Computed values

crystal & symmetry & system & method & remark & log₁₀ solubility of H (H/host atomic ratio) at 100 °C & log₁₀ solubility of H (H/host atomic ratio) at 400 °C & log₁₀ solubility of H (H/host atomic ratio) at 800 °C \\
\hline
CoSi$_{2}$ & Fm-3m & H in an interstitial position, 1 bar H$_{2}$ atmosphere, in the absence of compound formation & PBEsol on rescaled r²SCAN geometries & not checked against measurements & -12.5 & -8.3 & -6.3 \\
Ta$_{5}$N$_{6}$ & P6$_{3}$/mcm & H in an interstitial position, 1 bar H$_{2}$ atmosphere, in the absence of compound formation & r²SCAN+rVV10 on rescaled r²SCAN geometries & not checked against measurements; the real crystal is probably full of vacancies, unlike this ideal one & -13.4 & -9.1 & -7.2 \\
TaSi$_{2}$ & P6$_{2}$22 & H in an interstitial position, 1 bar H$_{2}$ atmosphere, in the absence of compound formation & RPBE on rescaled r²SCAN geometries & not checked against measurements & -18.6 & -12.0 & -8.9 \\